Within r²SCAN+rVV10, 2H-VS2 is found to have an interlayer slip barrier per unit area of 1.49 meV/Å^2 and a barrier height for layer gliding (at the higher-barrier gap where there are two) of 1.49 meV/Å^2.